Q: What does r2SCAN give for Cu7Al (Fm-3m)?
A: The formation enthalpy is -0.09 eV atom⁻¹.

Q: What does r2SCAN give for the (210) surface of Sc3ZnC (Pm-3m)?
A: The surface energy per unit area is 1.61 J m-2.

Task: estimate the r2SCAN result for MoBe2C2 (P63/mmc) (temperature: 300).
Answer: Γ_4ph/Γ_total of heat-carrying phonons at room temperature (r2SCAN, BTE) 1.0 %, mean free path above which phonons carry half of the heat at room temperature (Boltzmann transport, r²SCAN) 156.4 nm and r2SCAN gain in phonon thermal conductivity at room temperature with all elements monoisotopic 16.5 %

Q: What does HSEsol give for HgVO3 (P-1)?
A: The theoretical energy band gap is 2.35 eV.

Task: estimate the PBEsol result for Fe3Te (P4/nmm).
Answer: compression modulus 47 GPa

Task: estimate the r2SCAN+rVV10 result for Ca₂Y₄Te₅Cl₂ (R3̄m, no. 166).
Answer: optical transmission window width above the lowest-energy plasmon 0.00 eV, photon-energy span of the hyperbolic band 0.31 eV, C*ab 16, CIE 1976 lightness (L*) 43, color coordinate a* 14 and colour coordinate b* 6

Q: What does r2SCANh give for Nb3V3O8 (P21/m)?
A: The theoretical energy band gap is 1.43 eV.

Q: What does PBE0 give for SrBrF₅ (P2₁/m, no. 11)?
A: The theoretical lowest direct bandgap is 6.24 eV, the bandgap calculated with spin–orbit coupling (SOC) is 6.14 eV, the ρ is 3.18 g/cc and the formation energy ΔEcp relative to the most competing phases is 24 meV atom⁻¹.

Q: What does r2SCAN+rVV10 give for InGa₂P₃ (I4̄m2, no. 119)?
A: The formation enthalpy is -0.44 eV atom⁻¹.

Q: What does r2SCAN give for ordered Sn₀.₇₅Ge₀.₂₅ (Pmn2₁, no. 31)?
A: The ρ is 5.56 g/cc, the formation energy ΔEcp relative to the most competing phases is 28 meV atom⁻¹ and the Fermi-level density of states is 0.02 per eV per atom.

Task: estimate the r2SCAN+U result for vanadyl sulfate (VO(SO₄)) (C2, no. 5).
Answer: formation enthalpy -1.91 eV atom⁻¹
In the lab, VO(SO4) (phase not stated) shows a formation enthalpy of -1309 kJ/mol (298 K).

Q: What does r2SCAN give for Cd₃InSe₄ (I4̄2m, no. 121)?
A: The theoretical energy band gap is 0.00 eV.